First-principles data

1. Al-doped rutile TiO2 with 2 Al replacing Ti and 1 O vacancy per 16 formula units, (101) epilayer, +2% biaxial strain, most stable atomic arrangement identified, sp. gr. P1, crystallographic axes of ideal rutile: DFT (PBEsol) (remark: not checked against measurements; the rutile cell can't hold a distortion that may lower it; for one orientation of the dopants; undoped rutile TiO2 comes out much too soft; includes local shifts around the defects) average polar shift of Ti in the a direction 0.017 Å, mean polar off-centring of titanium along the b axis 0.025 Å, average c-axis polar displacement of titanium atoms 0.057 Å